DFT results

r2SCAN+rVV10 predicts that isolated Cs atom on free-standing monolayer 1H-MoS2 with one Re-for-Mo substitution (remark: this method missed its lab check) has an E_ads at the most favorable site, referenced to the isolated atom, positive for binding of 2.19 eV, a saddle-point energy for passing through, measured from the free-atom limit of 11.34 eV, a most favorable site energy measured from bulk cesium of -1.41 eV, a relative energy of the pass-through transition state (zero: Cs atom in its bulk) of 12.12 eV, a lowest-energy-site energy with respect to an adatom on the pristine monolayer of -0.01 eV and a ΔE_TS for passing through the sheet (ref. adatom on pristine sheet) of 13.52 eV. rev-vdW-DF2 on r2SCAN+rVV10 geometries predicts that individual Hf atom on a free-standing 1H-MoTe2 membrane with a single-atom Mo vacancy (remark: the same calculation in r2SCAN+rVV10 missed its lab check) has an E_ads at the most favorable site, referenced to the isolated atom, positive for binding of 10.81 eV and a lowest-energy-site energy with respect to an adatom on the pristine monolayer of -8.96 eV.